Calculated properties

When a pair made of a Be-on-Si substitution and a Ti-on-Si substitution in 4H-silicon carbide (4H polytype, charge -2, on the Si site with 4 C at 1.89 to 1.90 Å and the Si site with 4 C at 1.88 to 1.89 Å, atom: Be with 4 C at 1.88 to 1.92 Å, part of the defect) is calculated with HSE06 ΔSCF on r2SCAN geometries (remark: such values missed their lab check, which had only other elements), the ΔEB(Be 1s) relative to Be_Si (q = -2) is 0.16 eV.